Computed values

Within DFT-HSE06, Ga₃AsSb₂ (space group P3m1, trigonal) is found to have a calculated electronic band gap of 0.00 eV. h-BN (space group P6₃/mmc, hexagonal) ((0001)-plane biaxial strain: +1.5%) was studied in GW (G₀W₀@PBE), where its calculated electronic band gap equals 4.71 eV. Experiment gives unstrained BN (hexagonal, P63/mmc) a band gap of 5.8 eV (298 K). Al₃GaP₃As (space group Cm, monoclinic) ((001)-plane biaxial strain: +1%) was studied in HSE06@PBE, where its calculated electronic band gap equals 2.06 eV. Within r2SCAN+rVV10, Ge2Sb2Te5 (space group P-1) (P-1 order with 61% unlike pairs) is found to have a calculated electronic band gap of 0.21 eV. Measurements on Ge2Sb2Te5 (amorphous) find an optical gap of 0.7 eV (optical absorption).